[r2SCAN+rVV10] Ti5Ru4Ga (P4/mmm), neutral vacancy on the Ru sublattice (site 1 of 2), 40 atoms per supercell: DOS near E_F (about ±0.4 eV) = 0.486 states/eV per atom
[PBEsol] cubic palladium diselenide, Sc at the Pd position, substituted fraction x = 1/8: DOS near E_F (about ±0.4 eV) = 0.605 states/eV per atom
[v2-sregTM] SrCaAg2 (P4/mmm), Y at the Sr position, substituted fraction x = 1/8: DOS near E_F (about ±0.4 eV) = 0.688 states/eV per atom
[rMS-RPBEl] Co3Al2Si (P4/mmm): DOS near E_F (about ±0.4 eV) = 0.320 states/eV per atom, spin polarization P close to the Fermi level = 52.64 %, highest spin moment of any atom = 0.642 μ_B
[PBEsol] Sc2InS (R-3m), Br substituting for S, 1 in 7: DOS near E_F (about ±0.4 eV) = 0.491 states/eV per atom
[optB88-vdW] HfNbZn2 (P4/mmm), Ta at the Hf position, substituted fraction x = 1/8: DOS near E_F (about ±0.4 eV) = 0.637 states/eV per atom
[r2SCAN+SOC] YCu2Sb2S2O4 (I4/mmm), P at the S position, substituted fraction x = 1/8: DOS near E_F (about ±0.4 eV) = 0.264 states/eV per atom
[LAK] BaSrMg5Ag5 (Pmmm): DOS near E_F (about ±0.4 eV) = 0.501 states/eV per atom
[r2SCAN] LaAg2Zn10 (P-1), neutral vacancy on the Zn sublattice (next to 2 Ag, 1 La and 11 Zn), 26 atoms per supercell (remark: doubtful): DOS near E_F (about ±0.4 eV) = 0.370 states/eV per atom
[HSE06] Sn5Ge4Si3 (Cm), Bi at the Sn position (next to 1 Ge and 3 Sn), substituted fraction x = 1/15: DOS near E_F (about ±0.4 eV) = 0.177 states/eV per atom
[HSE03] Sc6Al2CN (Fm-3m), neutral Sc-on-Al antisite, 40 atoms per supercell: DOS near E_F (about ±0.4 eV) = 0.385 states/eV per atom
[HSE06] D011 nickel trialuminide, Pt at the Ni position, substituted fraction x = 1/8: DOS near E_F (about ±0.4 eV) = 0.232 states/eV per atom
[r2SCAN+D3(BJ)-ATM] Sr3Nb2O7 (I4/mmm), neutral vacancy on the O sublattice (site 1 of 3), 24 atoms per supercell: DOS near E_F (about ±0.4 eV) = 0.421 states/eV per atom
[r2SCAN] Sr2MgIr4Sb3 (P-4m2): DOS near E_F (about ±0.4 eV) = 0.483 states/eV per atom
[LDA] Ca20InHg11 (Cmm2): DOS near E_F (about ±0.4 eV) = 0.942 states/eV per atom
[HSE06] ScPt2Ag (I4/mmm), neutral vacancy on the Pt sublattice, 32 atoms per supercell: DOS near E_F (about ±0.4 eV) = 0.282 states/eV per atom
[r2SCAN] ZrRhCuZn (F222): DOS near E_F (about ±0.4 eV) = 0.545 states/eV per atom
[LDA] Pd5Sn (R32): DOS near E_F (about ±0.4 eV) = 0.797 states/eV per atom
[r2SCAN] Ba2Au (P-3m1): DOS near E_F (about ±0.4 eV) = 0.822 states/eV per atom
[HSEsol] Ca2Cu3AlGe4 (P-4m2), neutral Ge-on-Cu antisite (8-fold site), 30-atom cell: DOS near E_F (about ±0.4 eV) = 0.189 states/eV per atom
[AM05] Sc6As2Se3S (C2): DOS near E_F (about ±0.4 eV) = 0.473 states/eV per atom
[PBEsol] Ca2Ir4InGe3 (P-4m2): DOS near E_F (about ±0.4 eV) = 0.425 states/eV per atom, shear modulus (VRH average) = 40.67 GPa, Hill-averaged Young's modulus = 111.4 GPa, elastic modulus C11 = 183.6 GPa, elastic modulus C12 = 107.6 GPa, elastic modulus C13 = 123.1 GPa
[PBEsol] PdNi6 (R-3m): DOS near E_F (about ±0.4 eV) = 1.505 states/eV per atom, spin polarization P close to the Fermi level = -65.00 %, highest spin moment of any atom = 0.718 μ_B
[r2SCAN] La2Ni2Ga (C2/c), Zn at the Ga position, substituted fraction x = 1/6: DOS near E_F (about ±0.4 eV) = 0.696 states/eV per atom